DFT results

BaSr5V2O8(AsO4)2 (No. 2) by HSE06 → theoretical least direct gap 5.63 eV